| compound | symmetry | case | functional | result |
|---|---|---|---|---|
| Br1 Cl5 Lu2 O1 | Cm | NSP calculation | rev-vdW-DF2 | E_f -2.10 eV/atom |
| Ag1 Ge1 Zr1 | P4/nmm | - | DFT (r2SCAN) | D_calc 8.16 g/cc; cohesive energy Ec 4.64 eV/atom; electronic density of states at the Fermi level N(EF) 0.341 per eV per atom |
| Cr3 Pt1 | Pm-3n | - | BEEF-vdW | D_calc 10.66 g/cc; electronic density of states at the Fermi level N(EF) 0.61 per eV per atom |
| Zr8Ti2Sb7 | P-31m | - | r²SCAN, from the Fermi surface | average plasma frequency ωp 2.06 eV |
| lead hafnium oxide (PbHfO3) | R3c | - | DFT (r2SCAN) | G-modulus 66 GPa; modulus of elasticity 161 GPa |
| Ba3 Bi1 N1 | P63/mmc | - | hybrid DFT (HSE06) | computed smallest direct gap 1.41 eV |
| C4 Cu1 Sc3 | Immm | wavelength: 633, thickness: 10 | PBE, from the optical spectrum | intraband plasma frequency 3.13 eV |
| Ca8 P1 Sr1 | P-3m1 | - | DFT (PBEsol) | E_f -0.24 eV/atom |